{"compound": "hydroxylated wurtzite ZnO(10-10), with 3.0 terminal OH, 3.0 bridging OH and 3.0 H2O per nm²", "system": "adsorbed product of the step O-H* + ZnEt2 → O-ZnEt* + C2H6, coverage 0.75 per nm²", "method": "r²SCAN on r²SCAN+rVV10 geometries", "remark": "the product may have lower forms", "shift of the vacuum level by the adsorbate (relative to the adsorbate-free surface) [eV]": 0.00}
{"compound": "β-Si3N4(0001) with 6.0 OH and 6.0 NH per nm²", "system": "reacted HfCp(NMe2)3 (turned into C11H24HfN3 (with H from the slab, on O)), coverage 0.67 per nm²", "method": "r²SCAN on r²SCAN+rVV10 geometries", "remark": "the surface is metastable, as it has a lower form; other products may be lower", "shift of the vacuum level by the adsorbate (relative to the adsorbate-free surface) [eV]": -0.65}
{"compound": "α-cristobalite-type SiO2(101) with a surface fluorine concentration of 4.9 × 10¹⁸ atoms m⁻²", "system": "reacted ZrCp(NMe2)3 (split into C9H17FN2Zr (with F from the slab, with no bond to the surface) and C2H6N (on Si)), at a coverage of 0.61/nm²", "method": "r²SCAN on r²SCAN+rVV10 geometries", "remark": "other products may be lower", "shift of the vacuum level by the adsorbate (relative to the adsorbate-free surface) [eV]": -0.80}
{"compound": "bare Cu2O(111)", "system": "reacted AlEt3 (split into C4H10Al (on Cu and O) and C2H5O (with O from the slab, with no bond to the surface)), coverage 0.81 per nm²", "method": "r²SCAN on r²SCAN+rVV10 geometries", "remark": "another termination may be more stable; the surface is metastable, as it has a lower form; other products may be lower", "shift of the vacuum level by the adsorbate (relative to the adsorbate-free surface) [eV]": -1.01}
{"compound": "(100)-oriented Si0.5Ge0.5 with a bare surface (tilted dimers, p(2×2) superstructure)", "system": "reacted N2O (split into N2 (with no bond to the surface) and O (on Si)), at a coverage of 0.82/nm²", "method": "r²SCAN on r²SCAN+rVV10 geometries", "remark": "one random arrangement of the alloy; other products may be lower", "shift of the vacuum level by the adsorbate (relative to the adsorbate-free surface) [eV]": -0.01}
{"compound": "am-HfO2 with a surface OH concentration of 6.7 per nm²", "system": "intact adsorbed AlHMe2, at a coverage of 0.84/nm²", "method": "r²SCAN on r²SCAN+rVV10 geometries", "remark": "one small patch, and a learned potential made the glass", "shift of the vacuum level by the adsorbate (relative to the adsorbate-free surface) [eV]": 0.29}